Computed values

At the optB88-vdW level, an arsenic-on-sulfur substitution (AsS) (site 4 of 4) in Ta2NbWS8 (space group Pmm2, No. 25) (1 of 32 replaced) (remark: doubtful: it includes the strain energy of another functional's geometry) shows a substitution energy of 2.50 eV.

According to TM, the (100) Ti5Ge surface (space group Cmmm, No. 65) (5.8-Å-thick slab) has a work function of 3.97 eV.

According to HSE, a silicon-on-aluminum substitution (SiAl) in Sc2Co3Al (space group R-3m, No. 166) (1 of 4 replaced) has a density of states within about 0.4 eV of the Fermi level of 0.617 states/eV per atom.

According to BEEF-vdW, the (11-20) rubidium calcium chloride surface (space group R3c, No. 161) (3.8-Å-thick slab) has an electron affinity of 2.94 eV.

According to GGA-PBEsol, Pt8Sn (space group I4/mmm, No. 139) (remark: without LO-TO splitting) has a highest zone-center phonon of 179 cm⁻¹.

At the PET-OMAD-S (machine-learned potential) level, the (11-20) surface of PdS (space group P63/mmc) (5.4 Å film) shows a surface energy of 0.57 J/m².

According to HSE12, a neutral iridium vacancy (VIr) (next to 4 Ir and 6 Si) in Ir3PtNi4Si8 (space group Pm, No. 6) (32-atom supercell) has a density of states within about 0.4 eV of the Fermi level of 0.185 states/eV per atom.

At the r²SCAN level, ZrTaAu8 (space group Cmmm, No. 65) shows a density of states within about 0.4 eV of the Fermi level of 0.487 states/eV per atom.